Simulation summary

r2SCAN+U+rVV10 run on AsInMnO5 (P1) finished: formation energy = -1.8 eV/atom
r2SCAN+rVV10 run on P2N3Se (Cmc21), no spin finished: formation energy = 0.0 eV/atom
r2SCAN+rVV10 run on B6Sb (P-3m1) finished: formation energy = 0.1 eV/atom
r²SCAN run on La2PdSiO6 (C2/c) finished: formation energy = -2.9 eV/atom
r²SCAN run on Mn5Sn3Zr2 (I4/mmm) finished: formation energy = -0.3 eV/atom
r2SCAN+U+rVV10 run on CoO7SeW (Cm) finished: formation energy = -1.3 eV/atom
r2SCAN+rVV10 run on Cs6STe2 (I4/mmm) finished: formation energy = -1.2 eV/atom
r2SCAN+rVV10 run on BiBrHg3S3Te (P63mc) finished: formation energy = -0.3 eV/atom
r²SCAN run on Ga3Ge6N11 (Cm), spin-unpolarized finished: formation energy = -0.2 eV/atom
r2SCAN+rVV10 run on GeNi2Te5 (P-3m1) finished: formation energy = -0.2 eV/atom
r²SCAN run on AuGeN (P21/m) finished: formation energy = 0.0 eV/atom
rev-vdW-DF2 run on CaP2Sn2 (R-3m) finished: formation energy = -0.6 eV/atom